compound	symmetry	case	method	remark	formation energy [eV/atom]
Zr6Ag3Al2In	Cmmm, no. 65	-	SG4	-	-0.27
LiKSO4	I-4, no. 82	-	LDA	doubtful: it includes the strain energy of another functional's geometry	-2.21
Mg4Sn3GeN8	P1, no. 1	-	r²SCAN+SOC	doubtful: it includes the strain energy of another functional's geometry	-0.55
ScInS3	R3c, no. 161	-	PBEsol	-	-1.25
NiAlGe	P4/nmm	-	r²SCAN+rVV10	doubtful: it includes the strain energy of another functional's geometry	-0.36
MgLu2TiO6	R-3, no. 148	-	LDA	doubtful: it includes the strain energy of another functional's geometry	-3.59
ReB2-type RuB2	-	-	mBEEF	-	-0.23
TaMo2VSi4	Pmm2	-	optPBE-vdW	doubtful: it includes the strain energy of another functional's geometry	-0.16
BaSrAl4O8	P1, no. 1	-	r²SCAN	-	-3.31
LaNi2Ga	R-3m, no. 166	-	PBEsol	-	-0.51
WGaAl2	I4/mmm, no. 139	-	RPA@r²SCAN	-	-0.06
CsRb4ICl4	Imm2, no. 44	-	PBEsol	-	-1.91
PtNiSi2	Pmn2_1, no. 31	-	r²SCAN	-	-0.57
Cs4SSe	R-3m, no. 166	-	PET-OMAD-S (machine-learned potential)	-	-1.08
Hf2WTiSi4	Pmm2, no. 25	-	BEEF-vdW	-	-0.30
Na2BaSiS4	I-42m, no. 121	-	vdW-DF-C09	-	-1.55
Fe7Ga	Fm-3m	-	r²SCAN	-	0.00
Sr2NbSnO6	I4/m	-	r²SCAN	-	-2.71
RbLiHfF6	P312, no. 149	-	PBEsol	doubtful: two programs disagree under PBEsol	-3.43
MgZn4Se5	I-4	-	SevenNet-l3i5 (machine-learned potential)	-	-0.82
TiGeO4	I-4m2	-	mBEEF	-	-2.56
Al4NP2Sb	P-4m2	-	BEEF-vdW	-	-0.42
Hf2SiAs3	P-4m2, no. 115	-	BEEF-vdW	-	-0.67
VMo	Pm-3m, no. 221	1 + 1 superlattice	PBEsol	-	-0.13
Pb3SiGe8	P1, no. 1	-	HSE06	-	0.18
Hf4Nb4AlIn	Cmmm	-	PET-OMat-S (machine-learned potential)	-	-0.14
Zr2TiAg	P42/mmc	-	WC	doubtful: it includes the strain energy of another functional's geometry	-0.01
Ba2Ag6SnPb	Amm2	-	HSE06	-	-0.26
SnAu2InSb2	P-4m2, no. 115	-	PBEsol	-	-0.07
BaZnBiF	P4/nmm, no. 129	-	PBEsol+D3	-	-1.81
CaCu2As2	P-3m1, no. 164	-	LDA	-	-0.44
Cu2GaAlSeS3	P1, no. 1	-	GAM	-	-0.42